DFT results

crystal & system & method & remark & enthalpy at 298 K relative to the separated reactants [kJ/mol] \\
\hline
product complex of the gas-phase protolysis Nb((CH3)3CN)(N(CH3)2)3 + N2H4 → Nb((CH3)3CN)(N(CH3)2)2(NH2NH) + HN(CH3)2 & singlet state & PW6B95-D3(BJ)//ωB97X-D3(BJ) & not checked against measurements & -61.8 \\
pre-abstraction complex for SnCl$_2$ + GeH$_3$ → SnCl + GeH$_3$Cl (gas phase) & 2S+1 = 2 & PW6B95-D3(BJ)//ωB97X-D3(BJ) & not checked against measurements & -75.2 \\
the reactant complex of the gas-phase abstraction Ru(MeCp)2 + Cl → Ru(cyclo[C(CH2)CHCHCHCH])(MeCp) + HCl & doublet & ωB97M-V//ωB97X-D3(BJ) & not checked against measurements & -102.3 \\
an intermediate of the gas-phase ligand exchange Sc(CH3)2Br + Al(CH3)3 → Sc(CH3)3 + Al(CH3)2Br & singlet, with both the old and the new bonds & PW6B95-D3(BJ)//ωB97X-D3(BJ) & not checked against measurements & -137.1 \\